A Cl atom (in Cl2Ga; bonded to Ga, and to Ta of the surface; one of 2 alike) of reacted GaCl3 (split into Cl2Ga (on Ta) and Cl (on Ta)) on bare cubic TaN(100), distorted (coverage 0.65 per nm²) was studied in PBEsol ΔSCF on r²SCAN+rVV10 geometries (remark: its lab check passed, but had no case like this; the thin slab distorts; the surface is metastable, as it has a lower form; the slab is probably too thin, so it may be 0.4 eV off; other products may be lower), where its binding energy of the Cl 2p3/2 photoemission line (zero at the Fermi level, calibrated using one measured line) equals 199.00 eV.
A Cl atom (in Cl2HSi; bonded to Si, and to La of the surface; one of 2 alike) of reacted SiHCl3 (split into Cl2HSi (on La and O) and Cl (on La)) on bare hexagonal La2O3(0001) (coverage 0.83 per nm²) was studied in PBEsol ΔSCF on r²SCAN+rVV10 geometries (remark: its lab check passed, but had no case like this; other products may be lower; a little less sure, as it converged slowly), where its BE(Cl 2p3/2) relative to E_vac of the surface prior to adsorption (single-line experimental calibration) equals 204.67 eV.
Within r²SCAN ΔSCF on r²SCAN+rVV10 geometries, a Cl atom (in C2H6ClSi; bonded to Si; accepting an H bond from O) of reacted SiMe2Cl2 (split into C2H6ClSi (on O) and Cl (on Hf)) on OH-terminated amorphous HfO2 (6.7 OH nm⁻²) (coverage 0.84 × 10¹⁴ cm⁻²) (remark: its lab check passed, but had no case like this; one small patch, and a learned potential made the glass; other products may be lower) is found to have a BE(Cl 2p3/2) relative to E_vac of the surface prior to adsorption (single-line experimental calibration) of 204.28 eV.
A Cl atom (bonded to W; one of 2 alike) of intact adsorbed WO2Cl2 on low-cristobalite SiO2 (101) facet terminated by single silanols at 4.9/nm² (coverage 0.61 × 10¹⁴ cm⁻²) was studied in PBEsol ΔSCF on r²SCAN+rVV10 geometries (remark: its lab check passed, but had no case like this), where its BE(Cl 2p3/2) relative to E_vac of the surface prior to adsorption (single-line experimental calibration) equals 205.66 eV.